Task: estimate the DFT-HSE06 result for the (100) face of Ta4Ga2C in Pbam (thickness t = 10.8 Å).
Answer: electron work function 4.2 eV

Q: What does DSH give for a neutral Pt-on-Sn antisite (next to 4 S and 2 Se) in SnPtS3Se in C2/m (48-atom cell)?
A: The calculated largest energy gap near the Fermi level is 1.850 eV and the calculated energy separation between the highest filled and lowest empty states is 1.850 eV.